Computed values

HfRu$_{3}$Si$_{4}$ [Pm]
functional: PET-OMat-S (machine-learned potential)
shear modulus (Hill average): 73.26 GPa
Young's modulus (Hill average): 192.6 GPa
Poisson's ratio (Hill average): 0.314
longitudinal speed of sound in a polycrystal: 5.777 km/s
transverse speed of sound in a polycrystal: 3.006 km/s
elastic Debye temperature: 404.2 K

HgCd$_{2}$S$_{2}$Te [P3m1]
functional: Stillinger-Weber (force field)
shear modulus (Hill average): 25.58 GPa
Young's modulus (Hill average): 66.22 GPa
elastic constant C11: 86.04 GPa
elastic constant C12: 35.90 GPa
elastic constant C13: 35.14 GPa
elastic constant C33: 99.05 GPa

Co$_{4}$Mn$_{3}$ [R$\bar{3}$m]
functional: SevenNet-l3i5 (machine-learned potential)
shear modulus (Hill average): 94.78 GPa
Young's modulus (Hill average): 258.7 GPa
elastic constant C11: 554.9 GPa
elastic constant C12: 306.8 GPa
elastic constant C13: 173.4 GPa
elastic constant C33: 483.9 GPa

Ga6AlSb3As4 [Imm2]
functional: PET-MAD-S 1.6 (machine-learned potential)
shear modulus (Hill average): 36.39 GPa
Young's modulus (Hill average): 90.47 GPa
Poisson's ratio (Hill average): 0.243
Vickers hardness (empirical estimate): 5.495 GPa
longitudinal speed of sound in a polycrystal: 4.541 km/s
transverse speed of sound in a polycrystal: 2.646 km/s

PtTe$_{2}$ [Pa$\bar{3}$]
functional: r2SCAN
shear modulus (Hill average): 28.89 GPa
Young's modulus (Hill average): 79.03 GPa
elastic constant C11: 138.4 GPa
elastic constant C12: 80.36 GPa
elastic constant C44: 28.79 GPa
Poisson's ratio (Hill average): 0.368

Li3Nb2S11 [C2/c]
functional: PET-OMAD-S (machine-learned potential)
shear modulus (Hill average): 7.89 GPa
Young's modulus (Hill average): 19.28 GPa
Poisson's ratio (Hill average): 0.221
longitudinal speed of sound in a polycrystal: 2.928 km/s
transverse speed of sound in a polycrystal: 1.752 km/s
elastic Debye temperature: 204.2 K

CoNi$_{7}$B$_{4}$ [Cmm2]
functional: PET-OMat-S (machine-learned potential)
shear modulus (Hill average): 97.24 GPa
Young's modulus (Hill average): 258.8 GPa
Poisson's ratio (Hill average): 0.331
longitudinal speed of sound in a polycrystal: 6.866 km/s
transverse speed of sound in a polycrystal: 3.454 km/s
elastic Debye temperature: 560.5 K

C$_{42}$F$_{28}$ [P$\bar{1}$]
functional: SevenNet-0+D3(BJ) (machine-learned potential)
remark: doubtful: it relaxed to a cell whose proportions differ from the given one's by over 8%
shear modulus (Hill average): 2.74 GPa
Young's modulus (Hill average): 7.43 GPa
Poisson's ratio (Hill average): 0.356

YCuSi [P4/nmm]
functional: PET-OMat-S (machine-learned potential)
shear modulus (Hill average): 55.12 GPa
Young's modulus (Hill average): 137.2 GPa
elastic constant C11: 160.8 GPa
elastic constant C12: 37.74 GPa
elastic constant C13: 65.68 GPa
elastic constant C33: 146.1 GPa

BaPbSc4O8 [Pm]
functional: SevenNet-l3i5 (machine-learned potential)
shear modulus (Hill average): 17.29 GPa
Young's modulus (Hill average): 45.73 GPa
Poisson's ratio (Hill average): 0.323
longitudinal speed of sound in a polycrystal: 4.024 km/s
transverse speed of sound in a polycrystal: 2.059 km/s
elastic Debye temperature: 257.4 K

Cr1 Fr1 Te2 [R-3m]
functional: PBEsol
shear modulus (Hill average): 21.27 GPa
Young's modulus (Hill average): 53.43 GPa
elastic constant C11: 67.23 GPa
elastic constant C12: 18.61 GPa
elastic constant C13: 22.61 GPa
elastic constant C33: 66.42 GPa

Zr4GeC2Se [P-6m2]
functional: MACE-MPA-0 (machine-learned potential)
shear modulus (Hill average): 83.80 GPa
Young's modulus (Hill average): 211.7 GPa
elastic constant C11: 255.3 GPa
elastic constant C12: 87.58 GPa
elastic constant C13: 105.4 GPa
elastic constant C33: 231.9 GPa

ordered Ca$_{2}$PCl$_{0.5}$I$_{0.5}$ [R$\bar{3}$m]
functional: PET-OMat-S+D3(BJ) (machine-learned potential)
shear modulus (Hill average): 25.58 GPa
Young's modulus (Hill average): 62.96 GPa
elastic constant C11: 81.18 GPa
elastic constant C12: 24.21 GPa
elastic constant C13: 20.44 GPa
elastic constant C33: 61.51 GPa

Cs$_{2}$NiCl$_{5}$ [P4/mmm]
functional: PBEsol
shear modulus (Hill average): 9.43 GPa
Young's modulus (Hill average): 23.09 GPa
highest zone-centre vibration of the computed cell: 352.0 cm⁻¹
largest spin moment on one atom: 0.366 μB
Poisson's ratio (Hill average): 0.225
longitudinal speed of sound in a polycrystal: 2.807 km/s

TiWPtSi3 [Amm2]
functional: PET-OMat-S (machine-learned potential)
shear modulus (Hill average): 54.54 GPa
Young's modulus (Hill average): 146.7 GPa
Poisson's ratio (Hill average): 0.345
longitudinal speed of sound in a polycrystal: 4.894 km/s
transverse speed of sound in a polycrystal: 2.379 km/s
elastic Debye temperature: 325.0 K

MgMnCu$_{4}$Cd$_{2}$ [P4/mmm]
functional: PET-OMat-S (machine-learned potential)
shear modulus (Hill average): 26.79 GPa
Young's modulus (Hill average): 72.79 GPa
elastic constant C11: 149.2 GPa
elastic constant C12: 25.09 GPa
elastic constant C13: 81.88 GPa
elastic constant C33: 95.86 GPa

ScAlBr$_{6}$ [Fm$\bar{3}$m]
functional: PET-MAD-S 1.6+D3(BJ) (machine-learned potential)
shear modulus (Hill average): 23.63 GPa
Young's modulus (Hill average): 58.86 GPa
elastic constant C11: 85.94 GPa
elastic constant C12: 14.93 GPa
elastic constant C44: 17.89 GPa
Poisson's ratio (Hill average): 0.246

Ni4Ag [I4/m]
functional: EAM (force field)
shear modulus (Hill average): 38.33 GPa
Young's modulus (Hill average): 104.0 GPa
elastic constant C11: 163.2 GPa
elastic constant C12: 85.32 GPa
elastic constant C13: 112.6 GPa
elastic constant C33: 147.6 GPa

CaCo$_{2}$Ga$_{2}$ [I4/mmm]
functional: PET-OMat-S (machine-learned potential)
shear modulus (Hill average): 33.99 GPa
Young's modulus (Hill average): 89.30 GPa
elastic constant C11: 124.7 GPa
elastic constant C12: 42.95 GPa
elastic constant C13: 68.52 GPa
elastic constant C33: 111.2 GPa

Au$_{4}$Pb [I4/mmm]
functional: PET-OMat-S (machine-learned potential)
shear modulus (Hill average): 4.86 GPa
Young's modulus (Hill average): 14.20 GPa
Poisson's ratio (Hill average): 0.460

HfPtS$_{2}$Se$_{2}$ [Cm]
functional: optB88-vdW
shear modulus (Hill average): 15.79 GPa
Young's modulus (Hill average): 41.58 GPa
Poisson's ratio (Hill average): 0.317

InPd$_{4}$BiSb$_{2}$ [Cm], atomic ordering with Cm symmetry
functional: PET-OMat-S (machine-learned potential)
shear modulus (Hill average): 22.59 GPa
Young's modulus (Hill average): 62.64 GPa
highest zone-centre vibration of the computed cell: 190.7 cm⁻¹
energy relative to the Imm2 order: -6.858 meV/atom
Poisson's ratio (Hill average): 0.387
longitudinal speed of sound in a polycrystal: 3.568 km/s

Ti$_{4}$SiC$_{3}$ MAX phase
functional: PET-OMAD-S (machine-learned potential)
shear modulus (Hill average): 136.4 GPa
Young's modulus (Hill average): 331.3 GPa
elastic constant C11: 353.2 GPa
elastic constant C12: 107.8 GPa
elastic constant C13: 117.4 GPa
elastic constant C33: 351.0 GPa

Cu4CdHgBr8 [Amm2]
functional: GFN1-xTB (tight binding)
shear modulus (Hill average): 7.14 GPa
Young's modulus (Hill average): 18.65 GPa
Poisson's ratio (Hill average): 0.306
longitudinal speed of sound in a polycrystal: 2.235 km/s
transverse speed of sound in a polycrystal: 1.181 km/s

Mo$_{3}$Al [Fm$\bar{3}$m]
functional: EAM (force field)
shear modulus (Hill average): 75.12 GPa
Young's modulus (Hill average): 196.7 GPa
elastic constant C11: 271.9 GPa
elastic constant C12: 121.9 GPa
elastic constant C44: 75.20 GPa
Poisson's ratio (Hill average): 0.309

Ta8V [I4/mmm]
functional: MACE-MPA-0 (machine-learned potential)
shear modulus (Hill average): 41.50 GPa
Young's modulus (Hill average): 116.3 GPa
elastic constant C11: 254.2 GPa
elastic constant C12: 166.4 GPa
elastic constant C13: 169.8 GPa
elastic constant C33: 245.6 GPa

Fe3Al2Ga [P-3m1]
functional: PBEsol
shear modulus (Hill average): 102.5 GPa
Young's modulus (Hill average): 261.1 GPa
elastic constant C11: 361.1 GPa
elastic constant C12: 122.2 GPa
elastic constant C13: 91.78 GPa
elastic constant C33: 393.4 GPa

RhCo$_{3}$P [Pm$\bar{3}$m]
functional: PET-OMat-S (machine-learned potential)
shear modulus (Hill average): 29.97 GPa
Young's modulus (Hill average): 83.82 GPa
elastic constant C11: 327.7 GPa
elastic constant C12: 41.98 GPa
elastic constant C44: 1.24 GPa
Poisson's ratio (Hill average): 0.398

AlPTe$_{2}$Se$_{2}$ [P1]
functional: r2SCAN
shear modulus (Hill average): 11.76 GPa
Young's modulus (Hill average): 29.09 GPa
Poisson's ratio (Hill average): 0.236
longitudinal speed of sound in a polycrystal: 2.829 km/s
transverse speed of sound in a polycrystal: 1.662 km/s

Ta3Ni4 [I4/mmm]
functional: PET-OMat-S (machine-learned potential)
shear modulus (Hill average): 71.97 GPa
Young's modulus (Hill average): 193.3 GPa
elastic constant C11: 263.3 GPa
elastic constant C12: 218.4 GPa
elastic constant C13: 134.6 GPa
elastic constant C33: 345.4 GPa

Ni$_{5}$CuAl$_{4}$ [P4/mmm]
functional: BEEF-vdW
shear modulus (Hill average): 54.48 GPa
Young's modulus (Hill average): 146.3 GPa
elastic constant C11: 173.9 GPa
elastic constant C12: 150.9 GPa
elastic constant C13: 139.7 GPa
elastic constant C33: 186.4 GPa

Na$_{6}$PNbS$_{8}$ [P$\bar{4}$m2]
functional: SevenNet-l3i5 (machine-learned potential)
shear modulus (Hill average): 2.41 GPa
Young's modulus (Hill average): 6.48 GPa
elastic constant C11: 10.33 GPa
elastic constant C12: 8.58 GPa
elastic constant C13: 1.89 GPa
elastic constant C33: 17.40 GPa